Calculated properties

When the O$_{\mathrm{C}}$–B$_{\mathrm{C}}$ pair in 4H-CSi (4H polytype, charge -1, C1 symmetry) is calculated with HSE06 at r²SCAN's lattice, the interatomic distance d_O–Si from the defect O, averaged over 2 adjacent Si atoms is 1.659 Å and the interatomic distance d_B–Si from the defect B, averaged over 4 adjacent Si atoms is 1.956 Å.
When the Br$_{\mathrm{i}}$ defect in α-Ge (in the lowest form on its migration path) is calculated with r2SCAN meta-GGA (remark: this method missed its lab check), the minimum principal component of the elastic dipole tensor, charge state +1, Fermi level at the valence band maximum (positive for expansion) is 6.6 eV, the intermediate principal value of the force dipole tensor (elastic dipole, positive for dilation of the crystal) in the +1 charge state, E$_{F}$ at the valence band top is 8.6 eV and the maximum principal elastic dipole, charge +1, E$_{F}$ − E$_{VBM}$ = 0 (positive for expansion) is 29.3 eV.
When an O atom (bonded to 1 In, 2 Ga and 1 Zn at 1.85 to 2.34 Å) in melt-quenched amorphous InGaZnO$_{4}$ (quench rate 270 K/ps) (defect-free, quenched sample 5) is calculated with r²SCAN with semicore states (remark: such values missed their lab check; a learned potential made the glass), the ¹⁷O quadrupolar coupling constant C_Q is 3.63 MHz.
We ran r2SCAN meta-GGA on a near-interface Si dangling bond (three Si–C back bonds) in model 2 of polar-face 4H-SiC/SiO$_{2}$ after H addition (0.8 Å into the 4H-SiC from interface 1, the Si face, (0001), of 4H-SiC against SiO2) (remark: one site in one model; a lower structure may be missing; the same calculation in HSE06 missed its lab check) and found that its ΔE$_{pass}$ (molecular H$_{2}$ reference, E$_{F}$ at 4H-SiC midgap, negative if exothermic) is -1.44 eV.
We ran transition-state theory on r²SCAN+rVV10 on one HF molecule in densified amorphous SiO2 (at one cell's bottleneck, in a ring of 10 Si and 10 O atoms, centred 1.9 Å from the nearest atom of the undisturbed glass, closest contact H to O 1.55 Å) (remark: not checked against measurements; the glass is a bond-switching model; may hold only below about 10^4 Pa; a lower path may be missing; uncertain by an order of magnitude or more; a real film may be far more permeable) and found that its log₁₀[P/(mol m⁻¹ s⁻¹ Pa⁻¹)] (that cell, dilute gas, 25 °C) is -25.3.
When the gas-phase reaction CH3CHCHN(CH3)CH3 → CH3CHCHNCH3 + CH3 is calculated with optB88-vdW//PBE0-D3(BJ), the reaction enthalpy at 298 K is 259.1 kJ/mol.
When SiMe3(NHSiMe3) adsorbed on hydroxylated anatase TiO2(001), with 4.7 terminal OH per nm² (coverage 0.78 per nm², intact) is calculated with r²SCAN+rVV10 (remark: the real surface's reconstruction is left out), the Bader charge on the adsorbate (net, positive for electron loss) is 0.11 e and the vacuum level shift upon adsorption is -0.50 eV.
When Cu on Ti's site in rhombohedral BaTiO3 [R3m] is calculated with HSE06 hybrid DFT (remark: this method missed its lab check on levels), the zero-phonon line (ZPL) for hole capture at q = -3 is 3.11 eV, the relaxation energy E$_{rel}$ (hole capture, initial charge -3) is 0.99 eV, the mean phonon energy E$_{ph}$ for capture of a hole by the -3 charge state is 73 meV, the Huang–Rhys factor S (lower bound, hole capture, q = -3) is 13.6, the ΔE$_{b}$ (classical, nonradiative hole capture, q = -3) is 1.13 eV and the emission peak energy for radiative hole capture in charge state -3 is 2.12 eV.